Calculated properties

| compound | symmetry | case | theory | hydrolysis reaction energy ΔE for GeH$_{4}$ generation [eV per H₂O] |
|---|---|---|---|---|
| PrRh₃Ge₇ | #167 | anion: Ge | r²SCAN | -1.12 |